{"compound": "tetragonal SnMo2Ti", "space_group": "#129", "method": "r2SCAN", "formation energy [eV per atom]": -0.04}
{"compound": "Zr5Sb4", "space_group": "P63/mcm", "method": "PBEsol", "formation energy [eV per atom]": -0.77}
{"compound": "tetragonal Ga3RbF8", "space_group": "#129", "method": "r²SCAN+rVV10", "formation energy [eV per atom]": -2.80}
{"compound": "monoclinic TlAl3B4O12", "space_group": "#15", "method": "r²SCAN+rVV10", "formation energy [eV per atom]": -2.72}
{"compound": "monoclinic WNbO5", "space_group": "#10", "method": "r²SCAN+U", "formation energy [eV per atom]": -2.52}
{"compound": "hexagonal MgSc2C", "space_group": "#194", "method": "r2SCAN", "formation energy [eV per atom]": -0.36}
{"compound": "Ti12O23(O2)", "space_group": "Cm", "method": "HSE06", "formation energy [eV per atom]": -3.08}
{"compound": "MnSi2O6", "space_group": "P-1", "method": "r²SCAN+U+rVV10", "formation energy [eV per atom]": -2.62}
{"compound": "RuGaAl", "space_group": "Fdd2", "method": "HSE06", "formation energy [eV per atom]": -0.74}
{"compound": "tetragonal Pt2RhNi", "space_group": "#123", "method": "r2SCAN", "formation energy [eV per atom]": -0.07}
{"compound": "tetragonal Mo3C", "space_group": "#129", "method": "PBEsol", "formation energy [eV per atom]": -0.02}
{"compound": "monoclinic ZrSc2O5", "space_group": "#15", "method": "r2SCAN", "formation energy [eV per atom]": -3.76}
{"compound": "Ti2NbTc3", "space_group": "Cmmm", "method": "r2SCAN", "formation energy [eV per atom]": -0.52}
{"compound": "rhombohedral HfUC2", "space_group": "#166", "method": "r2SCAN", "formation energy [eV per atom]": -0.66}
{"compound": "KLu2Te4", "space_group": "R-3m", "method": "r2SCAN", "formation energy [eV per atom]": -1.35}
{"compound": "rhombohedral ReW3La3BaN12", "space_group": "#146", "method": "r2SCAN", "formation energy [eV per atom]": -1.00}
{"compound": "tetragonal PdNiTi", "space_group": "#129", "method": "r2SCAN", "formation energy [eV per atom]": -0.51}
{"compound": "cubic CdAu2Tm", "space_group": "#225", "method": "r2SCAN", "formation energy [eV per atom]": -0.74}
{"compound": "Heusler GaTaRu2", "space_group": "#225", "method": "r2SCAN", "formation energy [eV per atom]": -0.66}
{"compound": "rhombohedral Ti2BCl2", "space_group": "#166", "method": "r²SCAN+rVV10", "formation energy [eV per atom]": -1.50}
{"compound": "rhombohedral Cs3Ge3As", "space_group": "#160", "method": "HSE06", "formation energy [eV per atom]": -0.27}
{"compound": "tetragonal Nb5CrO6", "space_group": "#123", "method": "r2SCAN", "formation energy [eV per atom]": -2.14}
{"compound": "Li3CaMgPN4", "space_group": "P21/m", "method": "HSEsol", "formation energy [eV per atom]": -0.94}
{"compound": "Hg10Zn6TcO17(OH)", "space_group": "P1", "method": "r2SCAN", "formation energy [eV per atom]": -0.79}
{"compound": "CsCl-type GaNi", "method": "r2SCAN", "formation energy [eV per atom]": -0.36, "experiment": "formation enthalpy -91 kJ/mol (B2)"}
{"compound": "orthorhombic Re3CrN2", "space_group": "#38", "method": "r2SCAN", "formation energy [eV per atom]": -0.30}
{"compound": "monoclinic TaY4RbO9", "space_group": "#11", "method": "r²SCAN+rVV10", "formation energy [eV per atom]": -3.55}
{"compound": "tetragonal Os3GdNaSi3", "space_group": "#129", "method": "r2SCAN", "formation energy [eV per atom]": -0.48}
{"compound": "monoclinic Be4ZnSe5", "space_group": "#4", "method": "r²SCAN+rVV10", "formation energy [eV per atom]": -0.91}
{"compound": "trigonal Ni5Ba4K2TeO18", "space_group": "#164", "method": "r²SCAN+U", "formation energy [eV per atom]": -1.69}
{"compound": "V6CN", "space_group": "P-1", "method": "r2SCAN", "formation energy [eV per atom]": -0.58}
{"compound": "IrAsS", "space_group": "Pca21", "method": "r2SCAN", "formation energy [eV per atom]": -0.71}